First-principles data

## YNbSe4 (P2/m), isolated sheet, 3 layers thick
PBE+D3(BJ) results
cleavage energy: 0.54 J/m^2

## TaWS4 (Cm), sheet, 2 layers
PBE+D3(BJ) results
cleavage energy: 0.60 J/m^2